Calculated properties

crystal; symmetry; case; measured; functional; remark; result
Ga₂AlPAs₂; Imm2, orthorhombic; -; -; PBE+D4; -; directionally averaged hole effective mass (harmonic mean) 0.169 m₀
AgTaO3; Pm-3m; +3% biaxial strain in the (001) plane; -; DFT-PBEsol; -; "directionally averaged hole effective mass (harmonic mean) 1.569 m₀; strain energy per atom 31.82 meV/atom; ⟨σ∥⟩ (tension positive) 13.04 GPa"
anatase-type ZrO₂; I4₁/amd, tetragonal; -3% biaxial strain in the (110) plane, other dimensions held; -; DFT (LDA); doubtful; directionally averaged hole effective mass (harmonic mean) 1.109 m₀
W2MoTe2SSe3; -; sheet, +1.5% biaxial strain in its plane; -; DFT-PBEsol; doubtful; directionally averaged hole effective mass (harmonic mean) 0.491 m₀
tetragonal CsPbI₃; -; -; -; DFT-PBE; -; directionally averaged hole effective mass (harmonic mean) 0.237 m₀
Au₂PbS₃; Cc, monoclinic; -; -; optB86b-vdW; -; directionally averaged hole effective mass (harmonic mean) 0.385 m₀
AlGaMgO₄; R3m, rhombohedral; -; -; vdW-DF-C09; -; directionally averaged hole effective mass (harmonic mean) 0.977 m₀
Pb3Zr2TiO9; Amm2; -4.5% biaxial strain in the (100) plane; -; r²SCAN+rVV10; -; "directionally averaged hole effective mass (harmonic mean) 0.585 m₀; strain energy per atom 49.62 meV/atom; ⟨σ∥⟩ (tension positive) -14.05 GPa"
calcite-type SrCO3; R-3c; -; -; DFT (r2SCAN); -; directionally averaged hole effective mass (harmonic mean) 2.679 m₀
Sb2Se3; -; sheet, +2% biaxial strain in its plane; -; DFT-PBEsol; -; directionally averaged hole effective mass (harmonic mean) 0.562 m₀
B₂NP; P6̄m2, hexagonal; -; -; r²SCAN+D3(BJ); -; directionally averaged hole effective mass (harmonic mean) 0.114 m₀
LaY₅Al₂O₁₂; Cm, monoclinic; -; -; DFT-PBE; doubtful; directionally averaged hole effective mass (harmonic mean) 1.931 m₀
β-quartz SiO₂; -; -; -; GLLB-SC; doubtful; directionally averaged hole effective mass (harmonic mean) 3.508 m₀
Pb2HfTiO6; Imm2; -; -; PBEsol+U; -; directionally averaged hole effective mass (harmonic mean) 0.547 m₀
Ga₈PAs₇; Cm, monoclinic; +1.8% shear strain between [001] and [010]; -; DFT-PBE; doubtful: the gap is so narrow that the bands may be inverted; directionally averaged hole effective mass (harmonic mean) 0.054 m₀
GaBP2; P3m1; -1.6% biaxial strain in the (0001) plane; -; GLLB-SC; -; directionally averaged hole effective mass (harmonic mean) 0.334 m₀
InAu₇O₄; C2/m, monoclinic; +2% biaxial strain in the (100) plane; -; DFT-PBE; doubtful; directionally averaged hole effective mass (harmonic mean) 1.804 m₀
Pb₄Nb₂O₉; P3̄m1, trigonal; at 2 GPa; -; DFT (r2SCAN); -; directionally averaged hole effective mass (harmonic mean) 1.601 m₀
WMoO₆; Cmm2, orthorhombic; +3% uniaxial strain along [001]; -; DFT (r2SCAN); doubtful; directionally averaged hole effective mass (harmonic mean) 1.550 m₀
SrCa₂F₆; I4/mmm, tetragonal; -; -; DFT-PBE; doubtful; directionally averaged hole effective mass (harmonic mean) 2.190 m₀
SnGeSi2O8; Imm2; +1% uniaxial strain along [010]; -; DFT (r2SCAN); -; "directionally averaged hole effective mass (harmonic mean) 1.382 m₀; strain energy per atom 1.110 meV/atom; uniaxial stress (+ tensile, − compressive) 4.340 GPa"
GaAlN₂; P3m1, trigonal; -0.8% biaxial strain in the (0001) plane; -; DFT (r2SCAN); -; "directionally averaged hole effective mass (harmonic mean) 0.684 m₀; strain energy per atom 2.206 meV/atom; ⟨σ∥⟩ (tension positive) -3.856 GPa"
ZnTe; P63mc; -; ZnTe (phase not stated): hole mass = 0.6 m_e (weighted average); PBE+D3(BJ); -; directionally averaged hole effective mass (harmonic mean) 0.218 m₀
TiSiC2; Cm; -1.6% biaxial strain in the (001) plane; -; DFT (r2SCAN); -; directionally averaged hole effective mass (harmonic mean) 0.860 m₀
LaYO₃; C2/m, monoclinic; -2% biaxial strain in the (001) plane; -; PW91; -; directionally averaged hole effective mass (harmonic mean) 1.868 m₀
Mg₂PI; P3m1, trigonal; -; -; PBE+D3(BJ); doubtful; directionally averaged hole effective mass (harmonic mean) 0.475 m₀
27R-SiC; R3m; +1% biaxial strain in the (0001) plane; unstrained SiC (phase not stated): hole mass = 1 m_e (mean value); GFN1-xTB (tight binding); -; directionally averaged hole effective mass (harmonic mean) 0.741 m₀
WMo3S3Te5; Pm; at 3 GPa; -; vdW-DF; -; directionally averaged hole effective mass (harmonic mean) 1.629 m₀
Ga2AlN3; P3m1; +4.5% shear strain between [1-100] and [0001]; -; WC; -; directionally averaged hole effective mass (harmonic mean) 0.456 m₀
Rb2Te; P63/mmc; at 6 GPa; -; revPBE+D3(BJ); -; directionally averaged hole effective mass (harmonic mean) 0.404 m₀
Al₂PAs; R3m, rhombohedral; -; -; revPBE+D3(BJ); -; directionally averaged hole effective mass (harmonic mean) 0.323 m₀
rutile TiO₂; -; +3% shear strain between [001] and [100]; unstrained TiO2 (anatase, I41/amd): hole mass = 0.8 m_e; GFN1-xTB (tight binding); -; "directionally averaged hole effective mass (harmonic mean) 0.860 m₀; strain energy per atom 2.660 meV/atom; τ 3.059 GPa"